{"compound": "monoclinic NaGeSbO5", "space_group": "No. 15", "system": "Sn-for-Ge substitution (SnGe), 1 out of 6", "method": "DFT (LDA)", "remark": "doubtful: it includes the strain energy of another functional's geometry", "substitution energy [eV]": 0.96}
{"compound": "Pb4SnSe2Te3", "space_group": "Imm2", "system": "neutral Te vacancy (site 3 of 3), 30-atom cell", "method": "DFT-HSE06", "computed widest band gap in the vicinity of the Fermi level [eV]": 0.463, "computed energy gap between occupied and unoccupied states [eV]": 0.463}
{"compound": "tetragonal Mg4In3Ga", "space_group": "No. 123", "system": "(110) surface, 4.5 Å thick", "method": "DFT-PBEsol", "surface energy σ [J/m²]": 0.70}
{"compound": "orthorhombic CaRhBi", "space_group": "No. 62", "system": "(100) surface, 14.6 Å thick", "method": "BEEF-vdW", "density of electronic states g(E) within roughly 0.2 eV on either side of the Fermi level [states/eV per atom]": 0.580}
{"compound": "NbMoSi", "space_group": "Pnma", "method": "SCAN+rVV10", "remark": "doubtful: it includes the strain energy of another functional's geometry", "formation energy per atom [eV atom⁻¹]": -0.50}
{"compound": "monoclinic In4SSe2Te3", "space_group": "No. 8", "method": "rVV10", "a-axis length [Å]": 7.367, "b-axis lattice constant [Å]": 4.144, "length of lattice vector c [Å]": 19.79}
{"compound": "tetragonal Hf5TiC6", "space_group": "No. 123", "system": "neutral vacant Hf site (VHf) (site 3 of 3), 48-atom host supercell, chemical potentials taken from the elemental phases", "method": "r2SCAN+rVV10", "formation energy E_f [eV]": 9.86}
{"compound": "orthorhombic B4AlP3As2", "space_group": "No. 44", "method": "PET-MAD-S 1.6 (machine-learned potential)", "atomic volume [Å³ per atom]": 14.0}
{"compound": "rhombohedral BaPdGe2", "space_group": "No. 166", "system": "neutral vacant Pd site (VPd), calculated in a cell of 52 atoms", "method": "r2SCAN+SOC", "density of electronic states g(E) within roughly 0.4 eV on either side of the Fermi level [states/eV per atom]": 0.316}
{"compound": "SrPd2Al", "space_group": "Pmmn", "system": "(010) surface, 13.8 Å film", "method": "DFT-PBEsol", "surface energy σ [J/m²]": 1.22}
{"compound": "tetragonal In4GaP5", "space_group": "No. 119", "method": "HSEsol", "computed smallest direct gap [eV]": 1.394, "hole effective mass (harmonic mean over directions) [m0]": 0.193, "observed": "Ga0.2In0.8P (alloy, F-43m): band gap 1.54 eV (single crystal, 300 K, direct, absorption)"}
{"compound": "tetragonal SrRuGe3", "space_group": "No. 107", "system": "(100) surface, 8.9 Å thick", "method": "r2SCAN+SOC", "work function [eV]": 3.74}
{"compound": "tetragonal HfPd2Si2", "space_group": "No. 139", "method": "DFT-PBEsol", "remark": "without LO-TO splitting", "top zone-centre optical mode [cm-1]": 551}
{"compound": "tetragonal CdHg2S3", "space_group": "No. 119", "system": "neutral vacant S site (VS) (next to 2 Cd and 2 Hg), 30-atom host supercell, chemical potentials taken from the elemental phases", "method": "DFT-PBEsol", "formation energy E_f [eV]": 1.87}
{"compound": "tetragonal CdGa2GeN4", "space_group": "No. 121", "method": "BLYP+D3", "atomic volume [Å³ per atom]": 12.9}
{"compound": "monoclinic BeAs2", "space_group": "No. 14", "system": "(100) surface, 8.4 Å thick", "method": "MS2", "computed band gap Eg [eV]": 1.35}
{"compound": "orthorhombic Si6CGe5", "space_group": "No. 21", "system": "neutral vacant Si site (VSi) (next to 4 Ge), 24-atom host supercell, chemical potentials taken from the elemental phases", "method": "MS-PBEl", "remark": "doubtful: it includes the strain energy of another functional's geometry", "formation energy E_f [eV]": 2.36}
{"compound": "SrCaMgP2", "system": "(110) film, about 8 Å thick (on the ordered crystal's own axes), with Cd for the outermost Ca", "method": "DFT-HSE06", "computed band gap Eg [eV]": 1.58}
{"compound": "Zr2AgS4", "space_group": "Fd-3m", "system": "Se substituting for S, 1 in 32", "method": "DFT-PBEsol", "density of electronic states g(E) within roughly 0.4 eV on either side of the Fermi level [states/eV per atom]": 0.393}
{"compound": "hexagonal BaAl2O4", "space_group": "No. 182", "system": "Zr-for-Al substitution (ZrAl), 1 out of 12", "method": "MACE-MPA-0+D3(BJ) (machine-learned potential)", "substitution energy [eV]": 0.46}
{"compound": "Hf2S", "space_group": "P63/mmc", "system": "Mo substituting for Hf, 1 in 16", "method": "DFT-r2SCAN", "a-axis length [Å]": 3.347, "length of lattice vector c [Å]": 11.72, "avg. dopant–NN distance (3 neighbors) [Å]": 2.496, "volume change per atom [%]": -1.600}
{"compound": "rhombohedral ZnSnF6", "space_group": "No. 148", "system": "Ga-for-Sn substitution (GaSn), 1 out of 4", "method": "DFT-HSE06", "remark": "doubtful: the run may have ended in a false, metastable or unconverged electronic or spin state", "computed widest band gap in the vicinity of the Fermi level [eV]": 5.690, "computed energy gap between occupied and unoccupied states [eV]": 0.000}
{"compound": "tetragonal Sr4Fe3IrSi4", "space_group": "No. 115", "method": "DFT-PBEsol", "density of electronic states g(E) within roughly 0.4 eV on either side of the Fermi level [states/eV per atom]": 0.804}
{"compound": "orthorhombic AuCu4Sn3", "space_group": "No. 25", "system": "Ag-for-Au substitution (AgAu), 1 out of 4", "method": "DFT-r2SCAN", "substitution energy [eV]": 0.38}
{"compound": "trigonal Mg2CdHgTe4", "space_group": "No. 156", "system": "Ga-for-Hg substitution (GaHg), 1 out of 4", "method": "WC", "remark": "doubtful: the moment doesn't fit the electron count, so bands are partly filled on this k-mesh", "net spin magnetic moment per cell [μB]": 0.556, "largest local magnetic moment (spin contribution) [μB]": 0.120}
{"compound": "monoclinic La6As2P3S", "space_group": "No. 12", "system": "neutral vacant As site (VAs), calculated in a cell of 36 atoms", "method": "DFT-r2SCAN", "average outward displacement of the defect's nearest neighbors [Å]": 0.061, "max. displacement of host atoms [Å]": 0.070}
{"compound": "rhombohedral KVS2O8", "space_group": "No. 148", "system": "neutral vacant S site (Va_S), calculated in a cell of 36 atoms", "method": "DFT-HSE06", "remark": "doubtful", "computed widest band gap in the vicinity of the Fermi level [eV]": 1.307}
{"compound": "rhombohedral Y4C2Te", "space_group": "No. 166", "system": "(11-20) surface, 3.7 Å thick", "method": "DFT-PBEsol", "surface energy σ [J/m²]": 0.90}
{"compound": "Ti3Al", "space_group": "P63/mmc", "system": "Hg substituting for Al, 1 in 12", "method": "DFT-PBEsol", "substitution energy [eV]": 0.80}
{"compound": "tetragonal Ca2Ru2O7", "space_group": "No. 141", "system": "Ga-for-Ca substitution (GaCa), 1 out of 8", "method": "rev-vdW-DF2", "remark": "doubtful: it includes the strain energy of another functional's geometry", "substitution energy [eV]": 1.81}
{"compound": "hexagonal Sc3Pd2Al4", "space_group": "No. 174", "method": "DFT-r2SCAN", "calculated density [g/cm3]": 4.712, "mean nearest-neighbour distance [Å]": 2.666, "average distance between Al and its 4 nearest neighbours [Å]": 2.681}
{"compound": "orthorhombic Fr2Pd3Te4", "space_group": "No. 69", "method": "DFT-PBEsol", "atomic volume [Å³ per atom]": 33.3}